BiLi3 [P63/mmc, #194], neutral V_Li center (11-fold site), 24-atom cell by PBEsol → average outward displacement of the defect's nearest neighbors -0.087 Å, greatest distance moved by any host atom 0.366 Å
TiZrHfN3 [P3m1, #156], neutral V_Ti center, 24-atom cell by PBEsol → average outward displacement of the defect's nearest neighbors 0.089 Å, greatest distance moved by any host atom 0.094 Å
Ga3In3As5Sb [P3m1, #156], neutral Sb_Ga center (site 1 of 3), 48-atom cell by r²SCAN → average outward displacement of the defect's nearest neighbors 0.203 Å, greatest distance moved by any host atom 0.261 Å
ZrHfCO [R3m, #160], neutral V_C center, 28-atom cell by PBEsol → average outward displacement of the defect's nearest neighbors 0.037 Å, greatest distance moved by any host atom 0.058 Å
YScIn2Al2N6 [P3m1], neutral Al vacancy (site 2 of 2), 36-atom cell by PBEsol → average outward displacement of the defect's nearest neighbors 0.175 Å, greatest distance moved by any host atom 0.204 Å
C15 Laves phase Pd2Ba, neutral V_Pd center, 24-atom cell by r²SCAN → average outward displacement of the defect's nearest neighbors 0.036 Å, greatest distance moved by any host atom 0.057 Å
body-centered cubic V, neutral v_V center, 32-atom cell by r²SCAN → average outward displacement of the defect's nearest neighbors -0.174 Å, greatest distance moved by any host atom 0.174 Å
LaRbS2 [R-3m, #166], neutral V_La center, 28-atom cell by PBEsol → average outward displacement of the defect's nearest neighbors 0.267 Å, greatest distance moved by any host atom 0.275 Å
NbTaMgO6 [P42nm, #102], neutral Ta_Nb center, 36-atom cell by r²SCAN → average outward displacement of the defect's nearest neighbors 0.001 Å, greatest distance moved by any host atom 0.004 Å
Fe2MgO4 [I41/amd, #141], neutral Fe_Mg center, 28-atom cell by PBEsol → average outward displacement of the defect's nearest neighbors -0.082 Å, greatest distance moved by any host atom 0.114 Å
ZrTiInN [P-6m2], neutral In vacancy (next to 6 In and 6 Ti), 32-atom cell by PBE → average outward displacement of the defect's nearest neighbors -0.003 Å, greatest distance moved by any host atom 0.049 Å
γ-Sn3N4, neutral V_Sn center (6-fold site), 28-atom cell by PBE → average outward displacement of the defect's nearest neighbors 0.157 Å, greatest distance moved by any host atom 0.165 Å